DFT results

substitutional nitrogen impurity (N_O) in amorphous In-Ga-Zn-O of composition In:Ga:Zn = 2:2:1, O site with Zn–O = 1.91 Å and In–O = 2.14, 2.18, 2.25 Å before defect formation; HSE06 hybrid DFT (remark: a learned potential made the glass; not checked against measurements, and a related check on crystals missed; a single hole may be bound too weakly; one site in one model); effective correlation energy U: 0.27 eV
hole-induced peroxide defect in amorphous Ga2O3 (self-trapped holes, net charge +2), average taken over sites lying at the VB edge E_V; HSE06 (relaxed in HSE06) (remark: a learned potential made the glass; not checked against measurements, and a related check on crystals missed); effective correlation energy U: -0.69 eV